When a Si vacancy with added H near the interface of SiO2 on Si0.75Ge0.25(001) strained to Si (distance from interface 1 into the Si0.75Ge0.25: 0.9 Å) is calculated with HSE06 (remark: one site in one model; shallow levels aren't counted; the passivant doesn't stay bonded at the defect; the defect moves or rebonds away from this site; includes a wider rearrangement of the stack), the equilibrium trap charge state with the Fermi level at E_v of Si0.75Ge0.25 is 0.00 e and the q(E_F = E_CBM), Si0.75Ge0.25 is -1 e.